Computed values

Formula & System & Method & Remark & E$_{a}$ (from the adsorbed state) [eV] & Saddle-point energy relative to the separated-reactant asymptote [eV] & E$_{a}$,rev (from adsorbed products) [eV] \\
\hline
amorphous SiO2 with 1.4 free OH per nm² & etch step (*O)SiF3 + HF(g) → *OH + SiF4(g) (HF breaking the last Si-O back bond, with a neighbouring group of the surface as the proton's relay; once the site has reacted with 2 HF), at the Si that starts bonded to F at 1.56, F at 1.57, F at 1.58 and O at 1.59 Å, whose 1.59 Å bond breaks, 1.45 nm² cell & HSE06-D3(BJ)//r2SCAN+rVV10 with a CCSD(T) cluster correction & r2SCAN+rVV10 missed its lab check on barriers; a lower path may exist; one patch of a glass that a learned potential made; one site of one small amorphous model; the surface is metastable, as it has a lower form & 2.15 & 1.75 & 1.98 \\